The reaction O-GaEt(OH)* + H2O → O-Ga(OH)2* + C2H6 (co-reactant's ligand exchange; following O-H* + GaEt3 → O-GaEt2* + C2H6 and then O-GaEt2* + H2O → O-GaEt(OH)* + C2H6; the grafted Ga is bonded to one O and one OH of the surface) on α-cristobalite SiO2(101) surface with 4.9 single silanol groups/nm² (1.63 nm² cell) was studied in RPBE//r2SCAN+rVV10 (remark: not checked against measurements; includes a rearrangement of the surface), where its reactant Ead (negative for exothermic adsorption) equals -0.68 eV.

Within HSE06-D3(BJ)//r2SCAN+rVV10, the etch step (*Si)SiI3 + I2(g) → *SiI + SiI4(g) (I2 breaking the last Si-Si back bond; once the site has reacted with 2 HI) on H-Si(111) surface with each top Si atom singly terminated (1.15 nm² cell) (remark: not checked against measurements) is found to have an initial-state adsorption energy Ead (negative for binding) of -0.71 eV.

Within ωB97M-V//r2SCAN+rVV10, the reaction SiH2Cl2(g) + Cl* → H* + SiHCl3(g) (exchange with a surface group; the two bonds swap partners) at a surface Ge atom on Cl-covered Ge(001)-2×1 (2.56 nm² cell) (remark: not checked against measurements) is found to have a pre-reaction adsorption energy, negative when bound of -0.29 eV, an energy change on going from the separated reactants to the separated products of -0.35 eV, a reaction energy to the adsorbed product state, referenced to the separated reactants, before desorption of -0.62 eV and an energy required to desorb the gaseous product of 0.26 eV.

The etch step (*N)2(*NH)Hf(NH2) + HF(g) → (*N)2(*NH)HfF + NH3(g) (HF replacing NH2; Hf in place of the reacting Si atom; the site also has a dative bond to *NH) on (0001) surface of β-Si3N4 terminated by NH2 (6.0 nm⁻²) and NH (6.0 nm⁻²) (1.50 nm² cell) was studied in rev-vdW-DF2//r2SCAN+rVV10 (remark: not checked against measurements; a proton is already shared or passed in the adsorbed state), where its initial-state adsorption energy Ead (negative for binding) equals -1.09 eV.